Simulation summary

## Cd6SnS3Se4 (Cm), +2% biaxial strain in the (001) plane
HSE results
remark: doubtful
calculated direct gap Eg,dir: 1.480 eV

## Sr2NaKCl6 (R3), -2.4% isotropic strain within the (10-10) plane
LDA results
calculated direct gap Eg,dir: 5.083 eV